Simulation summary

r²SCAN predicts that Y3PdGa12 (P4/mmm, tetragonal) has a permittivity at 633 nm (ε1) of -14 and a permittivity at 633 nm (ε2) of 31.

r²SCAN gives Zr5Ga2Sb2 (Cmce) a permittivity at 633 nm (ε1) of 3.4 and a permittivity at 633 nm (ε2) of 16.

r²SCAN gives WNiP2 (P63/mmc) a permittivity at 633 nm (ε1) of 11 and a permittivity at 633 nm (ε2) of 17.

r²SCAN predicts that Pd7SbAs2 (I4/mmm) has a permittivity at 633 nm (ε1) of -6.3 and a permittivity at 633 nm (ε2) of 15.

r²SCAN gives Ca2Ag5Al5 (Amm2, orthorhombic) a permittivity at 633 nm (ε1) of -2.9 and a permittivity at 633 nm (ε2) of 26.

r²SCAN predicts that YRuBN (P4/nmm, tetragonal) has a permittivity at 633 nm (ε1) of 0.53 and a permittivity at 633 nm (ε2) of 9.1.

r²SCAN gives MnRu (Pm-3m, cubic) a permittivity at 633 nm (ε1) of 2.1 and a permittivity at 633 nm (ε2) of 25.

r²SCAN predicts that Sr2NiAu (Amm2, orthorhombic) has a permittivity at 633 nm (ε1) of -0.99 and a permittivity at 633 nm (ε2) of 15.

r²SCAN gives La4RhGe (C2/c, monoclinic) a permittivity at 633 nm (ε1) of -0.38 and a permittivity at 633 nm (ε2) of 21.

r²SCAN gives Sr5Cu4 (P63/mcm, hexagonal) a permittivity at 633 nm (ε1) of -8.4 and a permittivity at 633 nm (ε2) of 6.1.

r²SCAN gives LiYbSb (Pnma, orthorhombic) a permittivity at 633 nm (ε1) of 11 and a permittivity at 633 nm (ε2) of 3.6.

r²SCAN predicts that Y2Pd2Cu (Immm) has a permittivity at 633 nm (ε1) of -3.3 and a permittivity at 633 nm (ε2) of 14.

r²SCAN gives Ni3Zn (C2/m, monoclinic) a permittivity at 633 nm (ε1) of -11 and a permittivity at 633 nm (ε2) of 19.

r²SCAN gives BaPt3GeSi (Cmcm, orthorhombic) a permittivity at 633 nm (ε1) of 3.6 and a permittivity at 633 nm (ε2) of 11.

r²SCAN gives MnRhCuSn (F-43m, cubic) a permittivity at 633 nm (ε1) of 0.88 and a permittivity at 633 nm (ε2) of 14.

r²SCAN gives Ca3Cu9Al2 (Immm, orthorhombic) a permittivity at 633 nm (ε1) of -9.6 and a permittivity at 633 nm (ε2) of 9.0.